{"formula": "vacancy-ordered double perovskite Rb2TeCl6", "sg": "Fm-3m", "case": "neutral Cl vacancy, supercell of 36 atoms", "xc": "PBE", "avg. 1NN radial relaxation around the defect (+ outward, − inward) [Å]": -0.339, "maximum host-atom displacement [Å]": 0.339}
{"formula": "BN", "sg": "P-6m2", "case": "2D sheet, number of layers: 3", "xc": "rev-vdW-DF2", "cleaving energy [J m-2]": 0.38}
{"formula": "CoNiGeSi", "sg": "Pmn21", "case": "neutral Si-on-Ni antisite defect, vs. pure elements, 32 atoms/cell", "xc": "MACE-MPA-0 (machine-learned potential)", "E_form [eV]": 1.49}
{"formula": "TiMoRe2(110) surface", "sg": "Fm-3m", "case": "film thickness 11.0 Å", "xc": "PBE", "electronic density of states near the Fermi level (within about 0.2 eV) [states/eV per atom]": 0.893}
{"formula": "rock-salt RbF(001) surface", "case": "film thickness 17.2 Å", "xc": "SCAN", "valence band maximum below the vacuum level [eV]": 6.06}
{"formula": "RhNi2Al3", "sg": "C2/m", "xc": "PBEsol", "electronic density of states near the Fermi level (within about 0.4 eV) [states/eV per atom]": 0.461}
{"formula": "SnSi5C6", "sg": "Pm", "xc": "PBEsol", "volume per atom [Å^3/atom]": 11.2}
{"formula": "CoPAs2Cl2", "sg": "C2", "case": "2D sheet, number of layers: 2", "xc": "rev-vdW-DF2", "cleaving energy [J m-2]": 0.24}
{"formula": "GeSc2Te4(100) surface", "sg": "I-4m2", "case": "film thickness 8.7 Å", "xc": "PBEsol", "average nearest-neighbor distance [Å]": 2.789, "z_max − z_min of the slab's atomic positions [Å]": 6.743, "minimum atomic pair distance r_min [Å]": 2.709}
{"formula": "RbFeMo2O8(10-10) surface", "sg": "P-3m1", "case": "film thickness 4.9 Å", "xc": "LDA", "average nearest-neighbor distance [Å]": 1.780, "z_max − z_min of the slab's atomic positions [Å]": 3.142, "minimum atomic pair distance r_min [Å]": 1.653}
{"formula": "ZnGaAlO4", "sg": "Imma", "case": "substitutional In on the Zn site, 1 out of 4", "xc": "AM05", "remark": "doubtful: it includes the strain energy of another functional's geometry", "ΔE_sub [eV]": 2.21}
{"formula": "Cd2HfTiO6", "sg": "R3", "xc": "r2SCAN", "remark": "doubtful: it includes the strain energy of another functional's geometry", "ΔE_mix vs. R3c CdHfO3 and R3c CdTiO3 [meV per atom]": 6.461}